Calculated properties

At the HSE level, orthorhombic SrPdPt₂O₆ (No. 65) shows a calculated minimum direct energy gap of 1.62 eV, a calculated Eg^SOC of 1.67 eV and a calculated minimum direct band gap with spin-orbit coupling of 1.67 eV.
According to r2SCAN+rVV10 shifted to the HSE06 gap, monoclinic Cs₂BeBr₄ (No. 11) has a photon energy hν at the 1 per micron onset of direct absorption of 6.11 eV, a calculated onset–gap separation (E_onset − E_gap) of 0.41 eV, a photon energy hν at the 10 per micron onset of direct absorption of 6.76 eV, an optical absorption coefficient for vertical transitions at a wavelength of 589 nm of 0.00 per μm and a limiting efficiency of a 0.5-micrometre-thick solar cell based on the direct absorption spectrum of 0.0 %.
At the r²SCAN level, orthorhombic MgRuGa (No. 47) shows a Re(ε) at 633 nm of -4.0 and an absorptive part ε2 of the complex permittivity for 633 nm light of 9.0.
According to r²SCAN, orthorhombic indium oxyfluoride (InOF) (No. 57) has an average Bader charge of In of 2.06 e, an average Bader charge of O of -1.28 e and an average Bader charge of F of -0.78 e.